DFT results

We ran rev-vdW-DF2//r²SCAN+rVV10 on the etch step (*O)2SiF2 + HF(g) + HF(g) → (*O)SiF3 + *OH + HF(g) (HF breaking the Si-O back bond, with a second HF as the proton's relay; once the site has reacted with 1 HF) on silanol-terminated alpha-cristobalite SiO₂ (101) surface, 4.9 OH nm⁻², all single silanols (1.63 nm² cell) (remark: not checked against measurements) and found that its co-adsorption energy of both molecules before reaction (negative if bound) is -1.30 eV, its reaction energy (from the separated reactants to the separated products) is -0.30 eV, its reaction energy (from the separated reactants to the separated products, at the best site found) is -0.44 eV, its reaction energy (from the separated reactants to the adsorbed products, before desorption) is -0.78 eV and its desorption energy of the gaseous product is 0.48 eV.